DFT results

- LuF$_3$ [P6$_3$/m, hexagonal]: hybrid DFT (HSE06) calculated band gap 10.40 eV
- Ti$_4$CrN$_5$ [R-3m, rhombohedral]: DFT-PBEsol volume 9.1 Å³/atom
- Li2Bi2O2SSe [P4mm]: r2SCAN+D3(BJ) volume 16.7 Å³/atom
- LaFeO$_3$ [Imma, orthorhombic], biaxially strained by +0.8% in the (001) plane: hybrid DFT (HSE06) largest spin moment on one atom 4.190 μB, energy relative to the unstrained cell 1.418 meV/atom, mean in-plane stress, positive in tension 2.295 GPa; vs experiment: unstrained LaFeO3 (orthorhombic perovskite, Pnma): ordered moment 4.4 μB (for Fe, neutron diffraction)
- IrCo$_5$ [P-62m, hexagonal]: DFT (r2SCAN) density of states within about 0.2 eV of the Fermi level 0.751 states/eV per atom, spin polarisation near the Fermi level -65.19 %, shear modulus (Hill average) 100.0 GPa, Young's modulus (Hill average) 263.8 GPa, elastic constant C11 374.7 GPa, elastic constant C12 210.9 GPa
- Pt$_5$S$_3$Se$_6$Te [P3m1, trigonal]: v2-sregTM density of states within about 0.4 eV of the Fermi level 0.261 states/eV per atom
- CaCoF$_5$ [Immm, orthorhombic]: SCAN+rVV10 (remark: doubtful: it includes the strain energy of another functional's geometry) formation energy -3.06 eV/atom
- SrCa$_2$MoN$_4$ [Pmn2$_1$, orthorhombic], at 8 gigapascals: DFT (r2SCAN) (remark: doubtful) mean electron effective mass 1.62 m_e